| crystal | space group | theory | result |
|---|---|---|---|
| WV3P4 | P-3m1 | PET-MAD-S 1.6 (machine-learned potential) | incompressibility 188 GPa |
| Ga1 In1 S2 | P-6m2 | r2SCAN+rVV10 | calculated band gap 1.5 eV |
| GaAl7N8 | P3m1 | HSE06@PBE | calculated band gap 4.9 eV |
| K1 La1 Nb1 O6 Zr1 | F-43m | GGA-PBEsol | lattice constant a 8.124 Å; volumetric mass density 5.674 g/cm³; ⟨d$_{NN}$⟩ 2.175 Å; shortest La–neighbor distance in the first coordination shell 2.873 Å; longest La–neighbour distance in the first coordination sphere 2.873 Å |